Crystal	Symmetry	Case	Functional	Remark	Result
zinc-blende GeSi	-	Au_Ge center, ordered model, q = -1, n_def = 1×10²⁰ cm⁻³, without phonon-carrier scattering	HSE06 (partly with r2SCAN force constants) + T-matrix and Boltzmann transport	the same calculation in r2SCAN missed its lab check on dopants that give free carriers; rough, as its electronic state depends on the k-points; the real, disordered material conducts heat much less well; the force constants are rough	average phonon-defect scattering rate at 0.5 THz due to force-constant changes only 0.18 ns⁻¹; average phonon-defect scattering rate at 1 THz due to force-constant changes only 4.3 ns⁻¹; average phonon-defect scattering rate at 1.5 THz due to force-constant changes only 63 ns⁻¹; average phonon-defect scattering rate at 2 THz due to force-constant changes only 200 ns⁻¹; average phonon-defect scattering rate at 3 THz due to force-constant changes only 83 ns⁻¹; average phonon-defect scattering rate at 4 THz due to force-constant changes only 63 ns⁻¹
IGZO (ZnInGaO4)	R3m, no. 160	W_Zn center, ordered model, q = +4, n_def = 1×10²⁰ cm⁻³, without phonon-carrier scattering	PBEsol (partly with r2SCAN force constants) + T-matrix and Boltzmann transport	the same calculation in r2SCAN missed its lab check on dopants that give free carriers; the defect's scattering is probably a little low; the real, disordered material conducts heat much less well	average phonon-defect scattering rate at 0.5 THz due to force-constant changes only 0.12 ns⁻¹; average phonon-defect scattering rate at 1 THz due to force-constant changes only 1.9 ns⁻¹; average phonon-defect scattering rate at 1.5 THz due to force-constant changes only 12 ns⁻¹; average phonon-defect scattering rate at 2 THz due to force-constant changes only 110 ns⁻¹; average phonon-defect scattering rate at 3 THz due to force-constant changes only 130 ns⁻¹; average phonon-defect scattering rate at 4 THz due to force-constant changes only 130 ns⁻¹
β-trisilicon tetranitride	-	La_Si center, charge state -1, off-site La (interstitial–vacancy-like), free-carrier scattering neglected, defect concentration 1×10²⁰ cm⁻³	r2SCAN + T-matrix and Boltzmann transport	this method missed its lab check on dopants that give free carriers; the defect's scattering is probably a little low; this method makes the pure crystal's conductivity far too high	average phonon-defect scattering rate at 2 THz due to force-constant changes only 2.3 ns⁻¹; average phonon-defect scattering rate at 3 THz due to force-constant changes only 30 ns⁻¹; average phonon-defect scattering rate at 4 THz due to force-constant changes only 79 ns⁻¹; average phonon-defect scattering rate at 6 THz due to force-constant changes only 190 ns⁻¹; average phonon-defect scattering rate at 8 THz due to force-constant changes only 220 ns⁻¹; average phonon-defect scattering rate at 12 THz due to force-constant changes only 200 ns⁻¹
4H-carborundum	P63mc, no. 186	Pt_C center, 4H polytype, quasi-cubic C site, charge q = 0, defect density 1 × 10²⁰ cm⁻³	HSE06 (partly with r2SCAN force constants) + T-matrix and Boltzmann transport	the same calculation in r2SCAN missed its lab check; from a small supercell, whose images affect the defect strongly	average phonon-defect scattering rate at 2 THz due to force-constant changes only 0.27 ns⁻¹; average phonon-defect scattering rate at 3 THz due to force-constant changes only 1.6 ns⁻¹; average phonon-defect scattering rate at 4 THz due to force-constant changes only 6.4 ns⁻¹; average phonon-defect scattering rate at 6 THz due to force-constant changes only 74 ns⁻¹; average phonon-defect scattering rate at 8 THz due to force-constant changes only 160 ns⁻¹; average phonon-defect scattering rate at 12 THz due to force-constant changes only 120 ns⁻¹
alpha-aluminium oxide	-	P_Al center, defect charge -2, P in a relaxed off-site position, scattering by free carriers excluded, 1e20 defects per cm³	HSE06 (partly with r2SCAN force constants) + T-matrix and Boltzmann transport	the same calculation in r2SCAN missed its lab check on dopants that give free carriers; the defect's scattering is probably a little low	average phonon-defect scattering rate at 2 THz due to force-constant changes only 3.0 ns⁻¹; average phonon-defect scattering rate at 3 THz due to force-constant changes only 48 ns⁻¹; average phonon-defect scattering rate at 4 THz due to force-constant changes only 64 ns⁻¹; average phonon-defect scattering rate at 6 THz due to force-constant changes only 330 ns⁻¹; average phonon-defect scattering rate at 8 THz due to force-constant changes only 260 ns⁻¹; average phonon-defect scattering rate at 12 THz due to force-constant changes only 240 ns⁻¹
periclase (magnesia)	-	Li_i center, q = +1, defect density 1×10²⁰ cm⁻³, without phonon-carrier scattering	r2SCAN + T-matrix and Boltzmann transport	this method missed its lab check on dopants that give free carriers; the defect's scattering is probably a little low	average phonon-defect scattering rate at 2 THz due to force-constant changes only 2.8 ns⁻¹; average phonon-defect scattering rate at 3 THz due to force-constant changes only 16 ns⁻¹; average phonon-defect scattering rate at 4 THz due to force-constant changes only 50 ns⁻¹; average phonon-defect scattering rate at 6 THz due to force-constant changes only 99 ns⁻¹; average phonon-defect scattering rate at 8 THz due to force-constant changes only 140 ns⁻¹; average phonon-defect scattering rate at 12 THz due to force-constant changes only 190 ns⁻¹
alpha-Ga2O3	R-3c	interstitial Fe, charge +2, 4 unpaired electrons, no free-carrier scattering, 1e20 defects/cm³	r2SCAN + T-matrix and Boltzmann transport	this method missed its lab check on dopants that give free carriers; the defect's scattering is probably a little low; leaves out scattering by the defect's spin or reorientation	average phonon-defect scattering rate at 1.5 THz due to force-constant changes only 6.6 ns⁻¹; average phonon-defect scattering rate at 2 THz due to force-constant changes only 25 ns⁻¹; average phonon-defect scattering rate at 3 THz due to force-constant changes only 170 ns⁻¹; average phonon-defect scattering rate at 4 THz due to force-constant changes only 160 ns⁻¹; average phonon-defect scattering rate at 6 THz due to force-constant changes only 130 ns⁻¹; average phonon-defect scattering rate at 8 THz due to force-constant changes only 230 ns⁻¹
wurtzite gallium(III) nitride	-	Sc_Ga center, defect conc. 1E20/cm³, charge 0	PBEsol (partly with r2SCAN force constants) + T-matrix and Boltzmann transport	the same calculation in r2SCAN missed its lab check; from a small supercell, whose images affect the defect strongly	average phonon-defect scattering rate at 1 THz due to force-constant changes only 0.071 ns⁻¹; average phonon-defect scattering rate at 1.5 THz due to force-constant changes only 0.36 ns⁻¹; average phonon-defect scattering rate at 2 THz due to force-constant changes only 1.2 ns⁻¹; average phonon-defect scattering rate at 3 THz due to force-constant changes only 7.9 ns⁻¹; average phonon-defect scattering rate at 4 THz due to force-constant changes only 37 ns⁻¹; average phonon-defect scattering rate at 6 THz due to force-constant changes only 7.9 ns⁻¹